First-principles data

PBEsol predicts that BaSnNb2O6 [P4/mmm] (-1% biaxial strain in the (001) plane) has an ε$_{⊥}$ (normal to the (001) plane) of 0.606 %.